{"formula": "a Σ19(331) grain boundary in Cu with S in hole 1, in a 2-fold cell", "xc": "PET-MAD (a learned potential)", "mean segregation energy ΔE_seg per point defect [eV]": -0.869, "excess free volume [Å]": 0.774}
{"formula": "(10-11) grain boundary in Ru with S at interstitial site 2, in a 2-fold supercell", "xc": "PET-MAD (a learned potential)", "mean segregation energy ΔE_seg per point defect [eV]": 0.0414, "grain boundary energy [J/m²]": 0.423, "excess free volume [Å]": 0.519}